Calculated properties

solid Ti(C8H14NO2)2(NEt2)2 (C8H14NO2 has SMILES COCCN=C(C)C=C(C)[O-]), molecular crystal, space group P21/c, Z = 4 in the primitive cell, hypothetical structure based on the Zr analogue by PBE0-D4//rev-vdW-DF2 (remark: the same calculation in rev-vdW-DF2 missed its lab check on differences between like compounds) => electronic sublimation energy (no vibrational corrections) 121.1 kJ mol⁻¹, approximate solid-to-gas enthalpy change at 298 K (static energy change − 2RT) 116.1 kJ mol⁻¹, D4 vdW part of the vibrationless sublimation energy 152.8 kJ mol⁻¹
bare Ir(111), ordered monolayer of C6H6O (R-OH → RO* + ½ H2, R = phenyl), 4.49 molecules per nm², 2 per cell by r²SCAN+rVV10 on rev-vdW-DF2 geometries (remark: not checked against measurements; a thicker slab probably binds a little more strongly) => average reaction energy per adsorbate (uncoated surface and gas as reference, negative = favourable) -0.42 eV
amorphous In-Ga oxide (In:Ga = 1:1), In atom (bonded to 5 O at 2.08 to 2.20 Å), defect-free, quenched sample 6 by r2SCAN meta-GGA (remark: such values missed their lab check, which had only other elements; a learned potential made the glass) => ¹¹⁵In quadrupolar coupling constant C_Q -127 MHz, EFG asymmetry parameter η 0.86
the aqueous oxidation of the Si-Si bond of SiH2-Si on an edge of a ten-atom cage cut from silicon and capped with H, as on a (100) face (a cluster model of silicon) by H2O2 with HCl, 3 further explicit waters, etchant at 1 mol/L, its parts already together, one-step oxidation by PBE0-D3(BJ)/SMD//B3LYP-D4 (remark: this method missed its lab check) => Gibbs free energy barrier at 25 °C (largest rise from the reactants or any preceding minimum) 127.0 kJ mol⁻¹, log10 of the reaction rate per bond in 1/s from the Eyring equation at 25 °C with the preassociated etchant complex at 1 M -9.5